DFT results

According to r2SCAN on r2SCAN+rVV10 geometries, an O atom (bonded to C, and to Hf of the surface; O-C 1.27 Å, O-surface Hf 2.26 Å) of intact adsorbed Co(CO)3(NO) on hydroxylated monoclinic HfO2(-111) surface (2.3 terminal OH/nm², 2.3 bridging OH/nm²) (θ = 0.76 nm⁻²) (remark: a bond of the surface opens) has a net Bader charge of the oxygen atom in the ground state of -1.24 e, a net Bader charge of the core-ionized oxygen atom, core-hole charge included of -0.74 e and a gain in QTAIM electron population of the adsorbate due to the core hole (exaggerates the charge transfer) of 0.27. At the r2SCAN on r2SCAN+rVV10 geometries level, an O atom (bonded to H and C, and to Al of the surface; donating an H bond to F) of intact adsorbed MeOH on AlN(0001) slab with three F adatoms per four first-layer Al atoms (θ = 1.00 nm⁻²) (remark: the slab has an unscreened polarization field; a bond of the surface opens) shows a net Bader charge of the oxygen atom in the ground state of -1.37 e, a net Bader charge of the core-ionized oxygen atom, core-hole charge included of -0.85 e and a gain in QTAIM electron population of the adsorbate due to the core hole (exaggerates the charge transfer) of 0.16. According to r²SCAN, the Y_La-V_O complex in hexagonal lanthanum(III) oxide (space group P-3m1, trigonal) (0 charge state, on the 6-fold coordinated O site (O–La = 2.73 Å)) (remark: leaves out electrons in basins with no nucleus) has a QTAIM charge of a single O atom 3.7 Å away from the defect centre of -1.38 e, an average net Bader charge of 2 oxygen atoms at a distance of 4.2 Å from the defect centre of -1.38 e, a QTAIM charge of a single La atom 4.2 Å away from the defect centre of 1.95 e, a QTAIM charge of a single La atom 5.1 Å away from the defect centre of 2.08 e and a QTAIM charge of a single O atom 6.5 Å away from the defect centre of -1.36 e. According to r2SCAN on r2SCAN+rVV10 geometries, an O atom (in C9H17N2O3Zr; bonded to 2 O) of the adsorbed product of the step O-Zr(C5H5)(NMe2)2* + O3 → O-Zr(C5H5)(NMe2)(NMeCH2-OOOH)* (earlier: ZrCp(NMe2)3 binds at O-H and loses NMe2 as HNMe2) on hydroxylated m-ZrO2(-111) at a bridging OH coverage of 4.5 nm⁻² (θ = 0.75 nm⁻²) (remark: the product may have lower forms; less sure, as electrons probably drifted into a level that the hole pulls down) has a net Bader charge of the core-ionized oxygen atom, core-hole charge included of -0.01 e and a gain in QTAIM electron population of the adsorbate due to the core hole (exaggerates the charge transfer) of 0.30. According to r²SCAN, F on O's site next to Ti on Hf's site in HfZrO4 (space group Pc) (polar orthorhombic phase, Hf and Zr in alternate (001) planes, charge +1, on the O site with 2 Hf at 2.04 to 2.13 Å and 1 Zr at 2.17 Å) has a QTAIM charge of a single O atom 1.9 Å away from the defect centre of -1.30 e, a QTAIM charge of a single O atom 2.0 Å away from the defect centre of -1.23 e, a QTAIM charge of a single O atom 2.1 Å away from the defect centre of -1.27 e, a QTAIM charge of a single O atom 2.5 Å away from the defect centre of -1.31 e, a QTAIM charge of a single Zr atom 2.8 Å away from the defect centre of 2.67 e and a QTAIM charge of a single Hf atom 3.0 Å away from the defect centre of 2.67 e. According to r2SCAN on r2SCAN+rVV10 geometries, a surface O atom (bonded to H and Zn, and to Sn of the adsorbate; 0.7 Å above the adsorbate-free surface's top heavy atom) beside the adsorbed product of the step O-H* + Sn(OMe)4 → O-Sn(OMe)3* + MeOH on (0001) face of wurtzite-structure ZnO after hydroxylation, carrying 5.6 OH bridges per nm² (θ = 0.92 nm⁻²) (remark: the slab has an unscreened polarization field; the product may have lower forms) has a net Bader charge of the oxygen atom in the ground state of -1.28 e and a net Bader charge of the core-ionized oxygen atom, core-hole charge included of -0.82 e. According to r2SCAN on r2SCAN+rVV10 geometries, a surface O atom (bonded to Si, and to Sb of the adsorbate; 0.4 Å below the adsorbate-free surface's top heavy atom) beside the adsorbed product of the step O-H* + SbBr3 → O-SbBr2* + HBr on silanol-terminated SiO2 (α-cristobalite, (101) face) with 4.9 single ≡Si–OH sites per nm² (θ = 0.61 nm⁻²) (remark: the product may have lower forms) has a net Bader charge of the oxygen atom in the ground state of -1.47 e. According to r²SCAN, the Ca_Al-Si_Al complex in α-aluminium oxide (space group R-3c, rhombohedral) (charge state -2) has a QTAIM charge of a single O atom 3.2 Å away from the defect centre of -1.64 e, an average net Bader charge of 2 oxygen atoms at a distance of 3.4 Å from the defect centre of -1.67 e, a QTAIM charge of a single Al atom 3.5 Å away from the defect centre of 2.52 e, a QTAIM charge of a single O atom 3.7 Å away from the defect centre of -1.62 e and a QTAIM charge of a single O atom 4.0 Å away from the defect centre of -1.64 e.